Calculated properties

Formula & Space group & System & Functional & Result \\
\hline
BaTiAs₂O₈ & C2/m & - & r2SCAN & lowest photon energy hν with α ≥ 10 μm⁻¹ 3.854 eV; 589 nm reflectivity 11.01 %; RI at 589 nm 1.993; k at 589 nm 0.000; RI at 193 nm 2.187; k at 193 nm 0.733 \\
MnTe2 & P63mc & - & PBEsol+DMFT & largest local d moment surviving at long times in the paramagnet 3.273 μ_B; maximum instantaneous local moment of a d shell 3.476 μ_B \\
IrIn4 & Im-3m & - & MS0 & cell volume per atom 23.9 A^3/atom \\
YAgSe₂ & R-3m & lattice parameters set to ScAgSe₂ values & TASK & electron effective mass 0.68 mₑ \\